formula; space group; system; method; remark; result; measured
ZrNi2SiGe; I4mm, tetragonal; 1/1 superlattice; GGA-PBEsol; -; DOS near E_F (about ±0.4 eV) 0.622 states/eV per atom; -
ZrTaNbN; P4mm, tetragonal; 1/1 superlattice; PET-OMat-S (machine-learned potential); -; formation energy from the elements -0.9 eV atom⁻¹; -
LuScSe2; P-6m2, hexagonal; 2/2 superlattice; PET-MAD-S 1.6 (machine-learned potential); -; "modulus of rigidity (Hill average) 47.81 GPa; Young's modulus (Voigt–Reuss–Hill average) 121.3 GPa; maximum zone-centre vibrational frequency of the computational cell 241.7 1/cm; ν_H 0.268; speed of sound (longitudinal, polycrystalline) 4.535 km/s; polycrystalline transverse sound velocity 2.552 km/s"; -
ordered Ta2.5Nb2.5Ru; P2/c, monoclinic; 2/2 superlattice; r²SCAN; -; "mean nearest-neighbour (NN) distance of tantalum for a coordination number of 8 2.822 Å; mean nearest-neighbour (NN) distance of niobium for a coordination number of 8 2.820 Å"; -
Y2Pt2NiPdIn2; P3m1, trigonal; 1/1 superlattice; HSE; doubtful: it includes the strain energy of another functional's geometry; formation energy from the elements -1.0 eV atom⁻¹; -
CeSnO4; R-3m, rhombohedral; 1/1 superlattice; GGA-PBEsol; -; atomic volume 12 Å^3/atom; -
LiNbO3-type ZnTiO3; -; -; BEEF-vdW; -; formation energy from the elements -2.4 eV atom⁻¹; ZnTiO3 (R-3): formation enthalpy -309.1 kcal/mol (298 K)
FeNiGe2; P6/mmm, hexagonal; 1/1 superlattice; r²SCAN; -; magnetic moment 0.6 Bohr magnetons per atom; -
Rb2CuAuC4; P4/mmm, tetragonal; 1/1 superlattice; HSE; -; "absorption edge at α = 10 μm⁻¹ 3.260 eV; spectral reflectance at 589 nm 11.38 %; real part of the complex refractive index at 589 nm 2.018; optical extinction coefficient at a wavelength of 589 nm 0.000; real part of the complex refractive index at 193 nm 1.336; optical extinction coefficient at a wavelength of 193 nm 0.616"; -
Ba2Ca2SeSTe2; P-1, triclinic; 2/2 superlattice; PET-OMAD-S (machine-learned potential); -; "modulus of rigidity (Hill average) 23.45 GPa; Young's modulus (Voigt–Reuss–Hill average) 58.85 GPa; ν_H 0.255; speed of sound (longitudinal, polycrystalline) 3.911 km/s; polycrystalline transverse sound velocity 2.243 km/s; Debye temperature from elastic constants 233.4 K"; -
Mg4ZnSiAl4; Pmma, orthorhombic; 2/2 superlattice; MS0; -; formation energy from the elements 0.1 eV atom⁻¹; -
Zr2Ta2FeCo; P4212, tetragonal; 1/1 superlattice; MACE-MPA-0 (machine-learned potential); -; atomic volume 17 Å^3/atom; -
1T-VSeS; -; 1/1 superlattice; rev-vdW-DF2; -; atomic volume 18 Å^3/atom; -
Nb2SiC; P63/mmc, hexagonal; -; SCAN; -; "spectral reflectance at 589 nm 60.25 %; real part of the complex refractive index at 589 nm 3.280; optical extinction coefficient at a wavelength of 589 nm 3.833; real part of the complex refractive index at 193 nm 2.203; optical extinction coefficient at a wavelength of 193 nm 2.542"; -
YLuLa6O2; P4/mmm, tetragonal; 1/1 superlattice; r2SCAN+D3(BJ)-ATM; -; DOS near E_F (about ±0.4 eV) 0.886 states/eV per atom; -
CaLaSe2; P4/mmm, tetragonal; -; HSE; -; calculated band gap 0.0 eV; -
B2 Mo0.5W0.5; Pm-3m, cubic; 1/1 superlattice; r²SCAN; -; incompressibility 297 GPa; -
NbMoAs2; C2, monoclinic; 3/3 superlattice; GGA-PBEsol; -; "DOS near E_F (about ±0.4 eV) 0.511 states/eV per atom; modulus of rigidity (Hill average) 100.9 GPa; Young's modulus (Voigt–Reuss–Hill average) 257.0 GPa; ν_H 0.274; speed of sound (longitudinal, polycrystalline) 6.159 km/s; polycrystalline transverse sound velocity 3.436 km/s"; -
anti-CdI2-type Ta2C; -; -; HSE; -; "C33 545.6 GPa; C44 146.3 GPa; ν_H 0.267; speed of sound (longitudinal, polycrystalline) 5.685 km/s; polycrystalline transverse sound velocity 3.206 km/s; Debye temperature from elastic constants 443.4 K"; -
Cs2SnGeCl2Br4; Cm, monoclinic; 2/2 superlattice; r²SCAN; doubtful: it includes the strain energy of another functional's geometry; formation energy from the elements -1.5 eV atom⁻¹; -
MgZrCo2Ni2; P-4m2, tetragonal; 2/2 superlattice; r²SCAN; -; calculated band gap 0.0 eV; -
Ta2Nb5V5; P2/c, monoclinic; 2/2 superlattice; SOGGA; -; calculated band gap 0.0 eV; -
Sn4S5Se2Te; P3m1, trigonal; -; HSE06+D3(BJ); -; DOS near E_F (about ±0.4 eV) 0.093 states/eV per atom; -
ErPdAsP; P4/nmm, tetragonal; -; GGA-PBEsol; -; formation energy from the elements -1.0 eV atom⁻¹; -
sphalerite-type CdSe; -; -; BLYP; -; "modulus of rigidity (Hill average) 14.11 GPa; Young's modulus (Voigt–Reuss–Hill average) 37.83 GPa; C44 20.11 GPa; polycrystalline transverse sound velocity 1.674 km/s; Debye temperature from elastic constants 177.1 K"; "CdSe (F-43m): Young's modulus 53 GPa (film, on GaSb (211)B substrate, nanoindentation); CdSe (P63mc): shear modulus 15 GPa (polycrystal, 298 K), Debye temperature 181 K; CdSe (hexagonal, class 6mm, P63mc): transverse speed of sound 1540 m/s (piezoelectrically stiffened shear mode v4D)"
Ni2MnFe; Pmma; 2 + 2 superlattice; MEAM (force field); not the ground state; incompressibility 169 GPa; -
tetragonal perovskite KNbO3; -; -; GGA-PBEsol; -; "absorption edge at α = 10 μm⁻¹ 3.023 eV; spectral reflectance at 589 nm 21.67 %; real part of the complex refractive index at 589 nm 2.742; optical extinction coefficient at a wavelength of 589 nm 0.000; real part of the complex refractive index at 193 nm 1.515; optical extinction coefficient at a wavelength of 193 nm 0.255"; KNbO3 (Amm2): refractive index 2.21 (single crystal)
Ce2IrPtSi2; Imm2, orthorhombic; 1/1 superlattice; HSE12s; -; atomic volume 20 Å^3/atom; -
FeB-type TiSi; Pnma, orthorhombic; -; MS-B86bl; -; atomic volume 15 Å^3/atom; -
K2ScInO4; P-3m1, trigonal; 1/1 superlattice; r²SCAN; -; "hole conductivity effective mass (directional harmonic mean) 1.255 mₑ; median optical transition energy 8.793 eV"; -
Zn2Sn2Ge2P2BiAs; P1; 2 + 2 superlattice; GGA-PBEsol; -; atomic volume 23 Å^3/atom; -
ErPS4; I41/amd, tetragonal; -; GGA-PBEsol; -; magnetic moment 0.5 Bohr magnetons per atom; -